Simulation summary

A chlorine-for-oxygen substitution (Cl<sub>O</sub>) in diyttrium tricarbonate (I2<sub>1</sub>3) (12b site (0.48, 0, 0.25)) was studied in r²SCAN with HSE06 band edges (remark: further charges may be stable), where its unpaired electrons (charge +1) equals 0.00, its unpaired electrons (charge 0) equals 1 and its unpaired electrons (charge -1) equals 0.00.
Within DD-RSH-CAM, P on Se's site in PdSe2 (P21/c) is found to have a transition level above valence band (+1/0) of 0.05 eV, a transition level below conduction band (+1/0) of 1.02 eV, a transition level above valence band (0/-1) of 0.53 eV and a transition level below conduction band (0/-1) of 0.54 eV.
Within DFT-HSE06, the (110) surface plane of Cu(NH<sub>3</sub>)<sub>2</sub>Br (C2/c) (2 H termination above Br, from the bulk band edges) is found to have an ionization energy of 5.4 eV.
The (10-10) surface plane of CaZnGe (P-6m2) (3 Ca termination above ZnGe<sub>2</sub>) was studied in DFT-r2SCAN, where its work function equals 2.5 eV.
C<sub>5</sub>H<sub>3</sub>ClCuNS (P2<sub>1</sub>/c) was studied in r²SCAN+rVV10, where its exfoliation energy equals 16.2 meV/Å², its exfoliation energy equals 14 meV/atom, its layer ionisation energy equals 3.92 eV and its layer electron affinity equals 2.48 eV.
Within DFT-r2SCAN, the (100) surface plane of FeRh<sub>2</sub>Se<sub>4</sub> (C2/m) (half a layer of Fe termination above 2 Se) is found to have a tensile surface stress averaged over directions of 0.3 N/m.
The (001) surface plane of ordered Mg<sub>0.5</sub>Zn<sub>0.5</sub>SiP<sub>2</sub> (I-4) (half a layer of P termination above MgSi, from the bulk band edges) was studied in DFT-r2SCAN, where its electron affinity equals 4.3 eV.
Within DFT-r2SCAN, a neutral Ni vacancy in NiGa5 (I4/mcm) (Ni-rich) is found to have a unrelaxed formation energy of 1.88 eV and a change of net moment of 0.0 μB.
A phosphorus-for-silicon substitution (P<sub>Si</sub>) in cubic perovskite strontium metasilicate was studied in DD-RSH-CAM, where its transition level above valence band (+1/-1) equals 4.53 eV and its transition level below conduction band (+1/-1) equals 1.61 eV.
The (100) surface plane of Ag<sub>3</sub>BiTe<sub>4</sub> (C2/m) (Te termination above 2 Ag) was studied in r²SCAN+rVV10, where its work function equals 5.2 eV.
Within DFT-r2SCAN, the (100) surface plane of Y<sub>2</sub>AuIn (P4/mmm) (half a layer of Y termination above AuIn) is found to have a work function of 3.2 eV.
The (1-10) surface plane of Na<sub>2</sub>ZrGe<sub>2</sub>O<sub>7</sub> (P-1) (O termination above O) was studied in DFT-r2SCAN, where its computed gap at face equals 4.35 eV.
Within DFT-HSE06, an antimony-site vacancy (V<sub>Sb</sub>) in ordered ZnSiSb<sub>0.5</sub>As<sub>1.5</sub> (C2) is found to have a transition level above valence band (0/-1) of 0.40 eV and a transition level below conduction band (0/-1) of 0.98 eV.
The (010) surface plane of trisodium antimonate (P2/c) (Na termination above Na and 2 O) was studied in DFT-r2SCAN, where its surface energy equals 0.7 J/m2.
A randomly mixed alloy of Zn<sub>0.978</sub>Ca<sub>0.022</sub>Se (F-43m) was studied in DFT-r2SCAN, where its energy of formation equals -0.9 eV/atom.
Within r²SCAN with HSE06 band edges, antisite magnesium on the titanium sublattice (Mg<sub>Ti</sub>) in Mg<sub>4</sub>TiN<sub>4</sub> (P-1) (remark: further charges may be stable) is found to have a zero phonon line (hole capture at charge -2) of 1.69 eV, a relaxation energy (hole capture at charge -2) of 0.56 eV, a mean phonon energy (hole capture at charge -2) of 49 meV, a lower bound on the Huang Rhys factor (hole capture at charge -2) of 11.5, a classical barrier to nonradiative capture (hole capture at charge -2) of 0.57 eV and an emission peak if radiative (hole capture at charge -2) of 1.13 eV.
A dilute Ni solute in antiperovskite Mn3CuN (Pm-3m) was studied in DFT-r2SCAN (remark: it replaces Cu; with a chemical potential of 0.0 eV for the replaced atom), where its heat of solution from its element equals -0.20 eV.
Zr<sub>3</sub>Te (I-4) was studied in DFT-r2SCAN, where its energy of formation equals -0.6 eV/atom.
Within DFT-HSE06, the (100) surface of half-Heusler TiRhSb (F-43m) (ending in Rh over TiSb, from the bulk band edges) is found to have an ionization energy of 4.6 eV.
Within r²SCAN with HSE06 band edges, the bismuth self-interstitial (Bi<sub>i</sub>) in Bi<sub>10</sub>Mo<sub>3</sub>O<sub>24</sub> (C2) (defect formation energy minimized over growth conditions) (remark: further charges may be stable) is found to have a formation energy with Fermi level in mid gap of 1.78 eV.
Within DFT-r2SCAN, the (110) surface plane of Ca<sub>4</sub>MgAu (F-43m) (Mg termination above Ca<sub>6</sub>Mg<sub>2</sub>Au<sub>2</sub>) is found to have a work function of 3.0 eV.
A germanium-for-phosphorus substitution (Ge<sub>P</sub>) in ordered Sr<sub>0.5</sub>Ca<sub>0.5</sub>P (P-62m) (reduced coordinates (0, 0, 0.19), position 2e) was studied in r²SCAN+rVV10 with HSE06 band edges, where its emission width at 300 K (hole capture at charge -1) equals 0.26 eV.
Within DFT-HSE06, a fluorine–phosphorus defect pair (F<sub>O</sub>–P<sub>Si</sub>) in zircon-type ZrSiO<sub>4</sub> is found to have a transition level above valence band (+2/0) of 3.86 eV and a transition level below conduction band (+2/0) of 2.60 eV.
A hydrogen interstitial (H<sub>i</sub>) in ordered Hg<sub>0.125</sub>Cd<sub>0.875</sub>Te (F-43m) (defect formation energy minimized over growth conditions) was studied in r²SCAN+rVV10 with HSE06 band edges, where its formation energy with Fermi level in mid gap equals 1.71 eV.
Within DFT-r2SCAN, the (0001) surface of LaCuSn (P63/mmc) (ending in half a plane of La over CuSn) is found to have an outer atoms move out from slab middle (La) of -0.41 Å.
Within DD-RSH-CAM, antisite arsenic on the selenium sublattice (As<sub>Se</sub>) in Ga<sub>5</sub>As<sub>3</sub>Se<sub>3</sub> (Pmm2) (2h site at (0.5, 0.35, 0.28)) (remark: further charges may be stable) is found to have a transition level above valence band (0/-1) of 0.42 eV and a transition level below conduction band (0/-1) of 1.28 eV.
The (100) surface of Ba3B6O11F2 (P21) (ending in O over 2 Ba, from the bulk band edges) was studied in DFT-r2SCAN, where its ionization energy equals 5.1 eV.
Within DFT-r2SCAN, the (110) surface plane of B1 yttrium monosulphide (YS termination above YS) is found to have a surface energy of 1.1 J/m2.
Interstitial Mg in MgTa2O6 (P42/mnm) (in the growth that favours it most) was studied in r²SCAN with HSE06 band edges (remark: further charges may be stable), where its formation energy with Fermi level in mid gap equals -1.33 eV.
Within r²SCAN+rVV10, a neutral tellurium-site vacancy (V<sub>Te</sub>) in Ca<sub>4</sub>AsNTe (Cmcm) (tellurium chemical potential at its upper limit) is found to have a defect formation energy of 4.6 eV.
Within DFT-HSE06, the (331) surface plane of BiAlO<sub>4</sub> (Cmmm) (O termination above BiAlO<sub>2</sub>, from the bulk band edges) is found to have an electron affinity of 7.2 eV.
Within DFT-HSE06, a tantalum-for-molybdenum substitution (Ta<sub>Mo</sub>) in BaMo<sub>4</sub>O<sub>8</sub>(PO<sub>4</sub>)<sub>2</sub> (I-42m) is found to have a transition level above valence band (+1/0) of 0.72 eV, a transition level below conduction band (+1/0) of 2.49 eV, a transition level above valence band (0/-1) of 2.63 eV and a transition level below conduction band (0/-1) of 0.58 eV.